Computed values

LuPd3Au (space group Cm) by PET-OMat-S (machine-learned potential) → bulk modulus 131 GPa
Mg2Y (space group I4_1/amd) by SevenNet-0 (machine-learned potential) → bulk modulus 38 GPa
Hf2Au3Cu (space group P4mm) by PET-MAD-S 1.6 (machine-learned potential) → bulk modulus 146 GPa
V2CoNi3 (space group C2) by MACE-MPA-0 (machine-learned potential) → bulk modulus 209 GPa
Cu2GeSTe2 (space group Imm2) by DFT (PBEsol) → bulk modulus 64 GPa
Sr2PtI (space group P2_1/m) by MACE-MPA-0 (machine-learned potential) → bulk modulus 27 GPa
body-centered cubic Mo by SevenNet-0 (machine-learned potential) → bulk modulus 252 GPa; vs lab value: bulk modulus 260 GPa (bcc, 293 K, adiabatic)
V6Pd3Ni2Ag (space group C2/m) by DFT (PBEsol) → bulk modulus 213 GPa
NiAsO4 (space group I41md) by PET-OMat-S (machine-learned potential) (remark: doubtful: the cell is unstable against strain in DFT) → bulk modulus 150 GPa
Sr5N2S2 (space group C2/m) by PET-MAD-S 1.6 (machine-learned potential) → bulk modulus 53 GPa
MgGaAlSe2Te2 (space group P1) by DFT (PBEsol) → bulk modulus 31 GPa
SnSeO5 (space group C2/c) by MACE-MPA-0 (machine-learned potential) → bulk modulus 52 GPa